First-principles data

crystal	space group	case	method	remark	result
Nb1 Si2	P6222	oxygen displaced off-center from the silicon lattice site	r2SCAN	-	defect relaxation volume (243-site supercell) 2.8 Å3; shortest defect–Si distance 1.71 angstrom; displacement of the O defect atom from its site center 1.32 angstrom; net atomic charge of the O defect atom from Bader analysis -1.50 e
gas-phase reaction Ga(OEt)3 + H2O → Ga(OH)(OEt)2 + EtOH	-	-	r2SCAN-D4//PBE0-D3(BJ)	not checked against measurements; the saddle lies below the separated products; the reactants first form a complex; the barrier from the reactants' complex may be much higher	enthalpy of activation, ΔH‡, at T = 298 K for a single step, with separated reactants as the zero of enthalpy -46.7 kJ mol⁻¹
a-Al2O3 with an OH site density of 7.2 sites/nm²	-	reaction [C4H10O3Si]H* + MoO2Cl2 → [C4H10O3Si]MoO2Cl* + HCl at a full inhibitor layer of butyltrihydroxysilane (bound by Si(nBu)(OH)3 + OH* → SiC4H11O3* + H2O; 3.6 per nm²), less one molecule per cell,, 1.11 nm² of surface per supercell	r2SCAN+rVV10	not checked against measurements; one patch of a glass that a learned potential made; the reference layer relaxed to a lower form; the slab has a lower form	reaction energy to the adsorbed products, relative to the separated reactants -0.39 eV
tetragonal SnP	-	single-crystalline, specularity parameter p = 0, average over crystal orientations	PBEsol + a Boltzmann size-effect model	not checked against measurements; its bulk resistivity comes from a calculation that missed its lab check	295 K resistivity of a square nanowire, 5 nm × 5 nm cross-section 58.3 μΩ cm; 295 K resistivity of a square nanowire, 10 nm × 10 nm cross-section 35.5 μΩ cm; 295 K resistivity of a square nanowire, 20 nm × 20 nm cross-section 23.9 μΩ cm; 295 K resistivity of a square nanowire, 50 nm × 50 nm cross-section 17.0 μΩ cm
N occupying the oxygen site in underdense a-InGaZnO4 (ρ = 5.53 g cm⁻³)	-	O site originally coordinated by Zn (1.96 Å) and two In (2.05, 2.07 Å), EF at the CBM, referenced to ½N2 and ½O2	HSE06 (relaxed in HSE06)	a learned potential made the glass; not checked against measurements, and a related check on crystals missed; one site in one model; includes a lasting rearrangement of the glass	formation energy in charge state +1 5.94 eV
alpha-quartz SiO2	P3221	interstitial O next to interstitial O, charge 0, spin 1, about C1 symmetry, nucleus: O with 2 Si at 1.61 to 1.62 Å, 2.41 Å from the atom with the most spin	r2SCAN on HSE06 geometries	in a test radical the isotropic part was over 25% off the all-electron value	isotropic hyperfine interaction with the oxygen-17 nucleus -3.71 MHz; uniaxial hyperfine constant b of the oxygen-17 nucleus (A∥ = a + 2b) -1.46 MHz
bond scission in adsorbed COH yielding CO* + H* on the Ni/Si termination of NiSi(010) (Miller indices for b < a < c)	-	-	harmonic transition-state theory on rev-vdW-DF2	this method missed its lab check on barriers	log10 of the rate constant of the forward reaction in s⁻¹ at 200 °C 9.0; log10 of the rate constant of the forward reaction in s⁻¹ at 300 °C 9.6; log10 of the rate constant of the forward reaction in s⁻¹ at 400 °C 10.0; base-10 logarithm of the per-site reverse rate constant in s⁻¹ at 300 °C and unit coverages 1.6
scission of surface-bound CH3C(O)2CHC(CH3)O into surface-bound CH3C(CH)O and CH3C(O)O on Mo(321)	-	-	optB88-vdW//rev-vdW-DF2	not checked against measurements	energy change of the surface reaction, each species adsorbed on its own -0.45 eV
dissociative attachment process e + SeCl2 → Cl + SeCl⁻ in the gas phase	-	-	r2SCAN-D4//ωB97X-D3(BJ)	not checked against measurements	thermochemical reaction threshold ΔE(0 K) 0.18 eV
amorphous InZnO_x (In/Zn = 1/3)	-	In atom (neighbours O at 2.10, 2.15, 2.15, 2.16 and 2.22 Å; nearest metal Zn at 2.99 Å; 4.89 Å from the defect) at an O vacancy (charge +1; the missing O was bonded to 1 In and 3 Zn; nearest metals Zn at 2.0 Å, Zn at 2.2 Å, In at 2.4 Å, Zn at 2.8 Å and Zn at 3.4 Å)	HSE06 on r2SCAN geometries	a learned potential made the glass; it may ionize in a larger cell; this form is never the stable one in HSE06	spin-up minus spin-down s-electron count in the atomic PAW sphere 0.002 electrons; α minus β p-electron population in the atom's PAW sphere 0.000 electrons; d contribution to the atomic spin moment inside the PAW sphere 0.000 electrons
gas-phase reaction TaCl4(OiPr) → TaHCl4 + Me2CO	-	-	ωB97M(2)//PBE0-D3(BJ)	not checked against measurements	298 K reaction enthalpy 214.5 kJ mol⁻¹
amorphous InGaZnO_x (In/Ga/Zn molar ratio 5/1/3)	-	O atom (bonded to 3 In and 1 Zn; 3.59 Å from the defect) at an O vacancy (charge +2; the missing O was bonded to 3 In and 1 Zn; nearest metals In at 2.3 Å, In at 2.3 Å, Zn at 2.6 Å, In at 2.6 Å and In at 3.7 Å)	LAK on r2SCAN geometries	such values missed their lab check; a learned potential made the glass	¹⁷O QCC (C_Q) -2.51 MHz
H_O in a stack of (010)-oriented m-HfO2 between (001)-oriented TiN electrodes with an O excess of 3.7 nm⁻²	-	2.0 angstrom from the electrode's outer atomic plane at interface no. 1, bonding partners 2 Hf and 1 Ti, 9.4×10¹³ per square centimetre	PBEsol	one site in one model	Bader charge transfer from defect to electrode, in electrons gained by the electrode 0.52; Q_Bader(H) -0.61 e
Ge(001) 2×1 surface without co-adsorbates	-	reaction PH2* → PH* + H* (decomposition of an adsorbed fragment; the group's H moves to a surface Ge atom that is bonded to its site, and its P atom bonds to a surface Ge atom that is bonded to its site) at neighbouring atoms of two dimers in one row (Ge-PH2 and Ge-H), slab model with a 2.56 nm² lateral cell	transition-state theory on HSE06-D3(BJ)//r2SCAN+rVV10	r2SCAN+rVV10 missed its lab check on barriers	common logarithm of the reaction rate constant over the barrier (s⁻¹) at T = 300 °C 4.5; common logarithm of the reaction rate constant over the barrier (s⁻¹) at T = 400 °C 5.7; common logarithm of the reaction rate constant over the barrier (s⁻¹) at T = 500 °C 6.6
amorphous InGaO_x (In/Ga = 1/1)	-	O atom (of a hydroxyl; neighbours Ga at 1.92 Å (which has 5 O), In at 2.21 Å (4 O), In at 2.65 Å (7 O); H at 1.013 Å; 1.01 Å from the defect) at interstitial H (charge -1; as a hydroxyl; nearest metals Ga at 2.3 Å, In at 2.5 Å, In at 2.7 Å, In at 2.7 Å and In at 2.9 Å)	HSE06 ΔSCF on r2SCAN geometries	a learned potential made the glass; metals trap two of the electrons, and in HSE06 such forms are almost never as stable as charge +1; without the cell's charged background, about 0.2 eV higher per unit of positive charge	XPS chemical shift ΔEb of the O 1s level relative to its mean in the defect-free film 0.26 eV
amorphous InGaZnO_x (In/Ga/Zn molar ratio 4/1/1)	-	O atom (bonded to 4 In at 2.11 to 2.40 Å), defect-free, melt-quenched sample 3	r2SCAN with semicore states	such values missed their lab check; a learned potential made the glass	¹⁷O QCC (C_Q) 2.90 MHz
tin-alloyed rutile TiO2 containing 6 Sn in place of Ti per 8 formula units	-	one quasi-random cell, stress-free, space group Imm2, the ideal rutile cell's axes a ≤ b, single domain at 0 K and fixed strain	LDA	the same calculation in r2SCAN+rVV10 missed its lab check; functionals disagree on whether it's polar; undoped rutile TiO2 comes out much too soft	differential permittivity along b averaged over fields from −1 to +1 MV/cm 62.5; field-induced polarization along b at 1 MV/cm 5.44 μC/cm2; energy storage density at 1 MV/cm along b 1.97 J/cm³
m-HfO2	-	N interstitial	HSE06	a lower state may be missing; a charge may not be stable; the host's gap may be too narrow; this method missed its lab check	(+1/0) donor level above the valence band 2.51 eV; (+1/0) donor level below the conduction band 3.18 eV; (0/-1) acceptor level above the valence band 2.57 eV; (0/-1) acceptor level below the conduction band 3.11 eV
an isolated pair of neutral F and W atoms	-	lowest electronic state found, head-on collision, by centre-of-mass energy	scalar-relativistic PBE0	not checked against measurements	apsis of the collision at 300 eV 0.694 angstrom; apsis of the collision at 1000 eV 0.4947 angstrom; apsis of the collision at 3000 eV 0.3381 angstrom
rock salt ZnO with uncompensated vacancies on 6.25% of the O sites	-	Zn48O45 supercell, cell shape and volume relaxed to zero stress	r2SCAN+rVV10	not checked against measurements; an electronic state is unsure	lattice constant a 4.245 angstrom
single gas-phase pair of neutral Re and Hg atoms	-	lowest-energy spin-unrestricted solution found	scalar-relativistic r2SCAN	-	net unpaired electron count at an internuclear distance of 1.6 Å 3; net unpaired electron count at an internuclear distance of 1.8 Å 3; net unpaired electron count at an internuclear distance of 2 Å 5; net unpaired electron count at an internuclear distance of 2.2 Å 5; net unpaired electron count at an internuclear distance of 2.4 Å 5; net unpaired electron count at an internuclear distance of 2.6 Å 5
wurtzite-type GaN	-	stress-free, lowest unconstrained path found for polarization reversal in 48 formula units	r2SCAN	not checked against measurements	energy barrier to polarisation reversal, ΔEb 120.0 meV per formula unit
zinc-blende SiGe	F-43m	interstitial C, an ordered alloy, charge -1, spin 1/2, about Cs symmetry, nucleus: Ge with 4 Si at 2.37 to 2.40 Å, 3.72 Å from the atom with the most spin, mean of 2 alike	DD-PBE0 on HSE06 geometries	the isotropic part lacks core polarization	isotropic component of the germanium-73 hyperfine tensor -12.4 MHz; ⁷³Ge dipolar hyperfine constant T (A∥ = a_iso + 2T) -1.19 MHz
aqueous [Hf(H3SiO4)(OH)(H2O)5]²⁺	-	distorted pentagonal bipyramidal, singlet, ligand bound by 1 O, protonated at O ×3; ligand, in any protonation state: silicate	ωB97M-V/SMD//B3LYP-D4 with no outer waters	-	IAO partial charge of Hf 1.80 e; net charge on the H3SiO4 ligand from IAO population analysis -0.43 e; average IAO charge per water ligand 0.21 e; OH ligand charge (IAO) -0.41 e; net atomic charge of the most positive H from IAO population analysis 0.450 e